Simulation summary

Formula	Space group	Case	Functional	Remark	Result
La$_{2}$Pd$_{4}$Sb$_{2}$AsP	P$\bar{4}$m2	superlattice with a 1 + 1 repeat	PET-OMat-S (machine-learned potential)	-	bulk modulus B 100 GPa
Ca$_{2}$PN$_{3}$	Cmc2$_{1}$	-	r²SCAN	doubtful	electron band mass 0.81 m_e